K3H5P4O14(100) surface (space group C2/c, no. 15), terminated by half a plane of H over O | r²SCAN | energy of filled surface states above the top of the valence band: 0.41 eV | azimuthally averaged tensile surface stress: 0.5 N/m
Sr2NbN3(001) surface (space group C2/c, no. 15), terminated by N over Sr | r²SCAN | energy of filled surface states above the top of the valence band: 0.30 eV | energy separation of unfilled surface states below the conduction-band bottom: 0.15 eV | azimuthally averaged tensile surface stress: 0.7 N/m